With hybrid DFT (HSE06), we obtain for a substitutional Cu impurity at the Al site in intermetallic WAl12 [No. 204] (1-in-48 replacement) (remark: doubtful) a ΔE_sub of 0.58 eV.
Calculations on Bi substituting for Sn (site 3 of 3) in Ca2AgZn3Sn4 [C222] (1 in 12) with optPBE-vdW (remark: doubtful: it includes the strain energy of another functional's geometry) yield a ΔE_sub of 0.24 eV.